- tetragonal Nb5Si3 (#140), +3% [100] uniaxial strain: HSE06 density of states within about 0.4 eV of the Fermi level 0.335 states/eV per atom, energy relative to the unstrained cell 15.40 meV/atom, uniaxial stress, positive in tension 10.13 GPa
- orthorhombic Rh2USi2 (#69), biaxially strained by +2.25% in the (110) plane: r2SCAN density of states within about 0.4 eV of the Fermi level 0.588 states/eV per atom, largest spin moment on one atom 2.316 μB; vs expt.: unstrained Rh2USi2 (ThCr2Si2 type, I4/mmm): ordered moment 2 μB (for U)